crystal  space group  case  method  remark  result
monoclinic GaInO4Zn  P2/m  substitutional Mn on the Ga site, Ga and Zn ordered in rows, charge +1, spin 3/2, about Cs symmetry, nucleus: Zn with 4 O at 1.96 to 2.04 Å, 3.36 Å from the atom with the most spin, mean of 2 alike  HSE  the isotropic part lacks core polarization  isotropic hyperfine coupling constant of ⁶⁷Zn 2.87 MHz; ⁶⁷Zn dipolar hyperfine coupling T (A∥ = a_iso + 2T) 0.24 MHz
CH3CH2CH2C* dissociation to CH3CH2CHC* + H* at the (111) surface of rhodium  -  -  harmonic transition-state theory on RPBE//rev-vdW-DF2  -  200 °C forward rate constant, log10(k/s⁻¹) 5.3; 300 °C forward rate constant, log10(k/s⁻¹) 6.7; 400 °C forward rate constant, log10(k/s⁻¹) 7.6; log10 k_b (s⁻¹ per site, unit coverages) at 300 °C 7.5
gaseous SiH(OMe)3  -  name: trimethoxysilane  binary-encounter-Bethe (BEB) theory on Hartree-Fock orbitals with an ωB97M-V threshold  not checked against measurements  Maxwellian electron-impact ionization rate coefficient at T_e = 2 eV 1.9e-16 m³/s; Maxwellian electron-impact ionization rate coefficient at T_e = 3 eV 1.9e-15 m³/s; Maxwellian electron-impact ionization rate coefficient at T_e = 5 eV 1.5e-14 m³/s; Maxwellian electron-impact ionization rate coefficient at T_e = 10 eV 8.9e-14 m³/s
gaseous WO2H(OiPr)  -  name: hydrido(isopropoxo)dioxotungsten  ωB97M-V without VV10//ωB97X-D3(BJ)  -  net dipole moment 4.73 D
a shorted capacitor of tetragonal (P4mm) KNbO3 (001) between Ru-ended RuAl(001) electrodes  -  17 cation planes thick, ending in KO, CsCl-type RuAl strained to fit the film, abrupt single-domain model  r2SCAN+rVV10  not checked against measurements; the electrode is strained by up to 5.8%; carriers spilled into the film in r2SCAN+rVV10, so barriers and fields reflect a pinned band edge, not the interface  polarization perpendicular to the film for the geometry of its central layers, taken at zero electric field 33.3 μC cm⁻²
V_O defect in the interface region of a-Al2O3 on a-SiO2  -  2.6 Å into a-Al2O3 from interface 1, 3 Al neighbors, E_F = E_VBM(a-Al2O3), O2 molecule reference  r²SCAN  one site in one model; a nearby site is lower; a lower state of another sort isn't counted; not converged with the cell's size; a lower structure may be missing; not checked against measurements  formation energy (q = +2) 1.07 eV
amorphous SiO2 with 4.1 OH per 100 Å² of surface  -  RuO4 adsorbed on a full inhibitor layer of acetic acid (bound by AcOH + OH* → C2H3O2* + H2O; 3.4 per nm²), less one molecule per cell,, simulation cell cross-section 1.45 nm²  optB88-vdW//r2SCAN+rVV10  not checked against measurements; one patch of a glass that a learned potential made; the slab has a lower form  molecular E_ads, negative for exothermic adsorption -0.56 eV
boron-doped wurtzite Al0.67Sc0.33N (8.33% of cation sites)  -  (0001)-oriented film at +2% biaxial strain, single Al28Sc16B4N48 special quasirandom structure, monodomain  r2SCAN+rVV10  this method missed its lab check  clamped-film piezoelectric coefficient d33,f along the film normal 18.31 pm/V